## ordered Hg₀.₂₅Zn₀.₇₅Te (No. 121), temperature: 300, mass of: Hg, mass: 65.4
Boltzmann equation in r2SCAN+rVV10, with Hg's mass set to 65.4 results
Tr(κph)/3 at T = 300 K from the phonon Boltzmann equation at the r2SCAN level, with one atomic species assigned a different mass: 5.74 W/m·K
largest eigenvalue of κ_lat (r2SCAN, phonon BTE, T = 300 K, one element's mass altered): 5.97 W/m·K
r2SCAN BTE phonon thermal conductivity κph in the direction of poorest heat conduction at 300 K, with one element assigned a different mass: 5.29 W/m·K
lattice thermal conductivity anisotropy κ_max/κ_min at 300 K with one element's mass changed (BTE, r2SCAN): 1.13
mean phonon thermal conductivity of the isotopically pure crystal at 300 K from the Boltzmann transport equation in r2SCAN, with the mass of one element altered: 5.83 W/m·K
average frequency-normalised phonon broadening at 300 K from Boltzmann transport in r2SCAN with a modified mass for one element: 1.58 %

## Ga₂AlN₃ (No. 44)
r2SCANh results
volume per atom: 11 Å³/atom

## LaMoO3 (Pnma)
r2SCAN+U results
remark: without scattering by spins
lattice thermal conductivity along the a axis at 300 K from the Boltzmann transport equation with r2SCAN+U: 5.28 W/m·K
r2SCAN+U phonon thermal conductivity in the b direction at 300 K from the Boltzmann transport equation: 5.01 W/m·K
lattice thermal conductivity along the c axis at 300 K (BTE, r2SCAN+U): 5.41 W/m·K
r2SCAN+U Boltzmann-transport lattice thermal conductivity κl along the highest-κ direction at 300 K: 5.41 W/m·K
orientation-averaged κph at 300 K with all elements monoisotopic (Boltzmann transport, r2SCAN with a Hubbard U correction): 5.28 W/m·K

## GdNbO₄ (No. 15)
DFT-r2SCAN results
r²SCAN fraction of the positive part of CTE(300 K) compensated by modes with γi < 0: 0.00 %
fully quasi-harmonic mean linear thermal expansivity at T = 300 K computed with r2SCAN: 11.5 10⁻⁶/K
adiabatic temperature change with pressure dT_ad/dP (300 K, r2SCAN): 3.77 K/GPa

## GdGa (Cmcm), (111) surface
DFT-r2SCAN results
E_vac − EF: 3.6 eV

## ordered Mg₀.₅Cd₀.₅S (No. 115)
DFT-r2SCAN results
volume per atom: 24 Å³/atom

## Rb₃Mn₂Cl₇ (No. 139)
r2SCAN+U+rVV10 results
G: 13 GPa
E-modulus: 33 GPa

## NaLi₂ErI₆ (No. 5)
r2SCAN+rVV10 results
εs: 8

## ordered Mg₀.₈Cd₀.₂Te (211) (No. 82)
r2SCAN+rVV10 results
E_surf: 0.6 J/m²

## Ta₃SiN₄ (No. 221)
DFT-r2SCAN results
bulk elastic modulus: 295 GPa

## Sc₃GeSe₂ (No. 71)
r2SCAN, harmonic results
r2SCAN rms vibrational amplitude of Ge per Cartesian direction at 298 K: 0.0752 Å

## NaCd3 (Fm-3m), (103) surface
r2SCAN+rVV10 results
E_surf: 0.7 J/m²